Calculated properties

Within r²SCAN, LiAlTe2 (I-42d) is found to have a ρ of 3.97 g cm⁻³, an energy above the lowest-energy combination of other phases of -57 meV per atom and a crystal binding energy relative to isolated atoms of 3.28 eV per atom.
potassium magnesium oxide (K2Mg2O3) (P2_1/c, No. 14) was studied in r²SCAN, where its ρ equals 2.77 g cm⁻³, its energy above the lowest-energy combination of other phases equals 23 meV per atom and its crystal binding energy relative to isolated atoms equals 4.13 eV per atom.